DFT results

hexagonal Zr2SiN4 [P63/mmc] | DFT (r2SCAN) | atomic volume: 11.1 Å³/atom
tetragonal LiCoMnO4 (lithium cobalt manganese oxide) [P4122], element: Li | r2SCAN+U | average binding energy per Li atom: 5.11 eV | mean deinsertion voltage from the starting composition to the Li-free host: 5.11 V | Li-induced volumetric strain with respect to the empty framework: 2.6 % | E_hull of the fully Li-depleted phase (that phase excluded from the hull): 151 meV per atom | largest strain induced by complete lithium deinsertion: 1.4 %
α-aluminum arsenate | r2SCAN+rVV10 | shear modulus μ: 27 GPa | Young's modulus E: 65 GPa
monoclinic Hg2Zn3O5 (mercury zinc oxide) [Pc] | r2SCAN+rVV10 | atomic volume: 13.3 Å³/atom